| crystal | space group | case | functional | remark | result | expt. |
|---|---|---|---|---|---|---|
| Ti2Rh | I4/mmm | (001) surface, 4.8 Å film | r2SCAN | - | calculated band-gap energy 0.00 eV | bulk Ti2Rh (phase not stated): band gap = 0 eV (a metal, no gap) |
| VPd5Cu4 | P4/mmm | (101) surface, 11.8 Å film | PBEsol | - | density of states N(E) averaged over approximately EF ± 0.2 eV 0.639 states/eV per atom; max. atomic spin moment ms 0.000 Bohr magnetons | - |
| Au₃Ag₄In₂(100) slab | C2/m, monoclinic | thickness t = 8.8 Å | r2SCAN | doubtful | density of states N(E) averaged over approximately EF ± 0.2 eV 0.339 states/eV per atom | - |
| Ti₂WC₂ | R3m, rhombohedral | - | PET-OMat-S (machine-learned potential) | - | K0 227 GPa | - |
| Sr₂InSbO₆ | C2/m, monoclinic | N(O) defect (3-fold site), 1/18 substitution | r2SCAN+D4 | - | total magnetic moment per cell 1 Bohr magnetons; max. atomic spin moment ms 0.715 Bohr magnetons | - |
| Ag₄Zn₂Sn₂S₂Te₅I | P1, triclinic | two solute atoms far from each other | HSE06 | doubtful: it includes the strain energy of another functional's geometry | defect pairing energy (negative when pairing is favourable) -0.272 eV | - |
| Cs₃K₂AgBi₂ | C2/m, monoclinic | - | PBEsol0 | - | calculated band-gap energy 1.49 eV | - |
| Cu2SnS3 | Imm2 | (010) surface, 22.8 Å film | LDA | - | vacuum work function 5.04 eV | - |